formula  system  functional  remark  reaction energy from the separated reactants to the adsorbed products [eV]
clean (100) surface of TiN  reaction RuO4 → RuO2* + O* + O* (in which further bonds part too), in-plane cell area 1.16 nm²  r2SCAN+rVV10  not checked against measurements; a structure isn't fully relaxed; other bonds change too  -7.85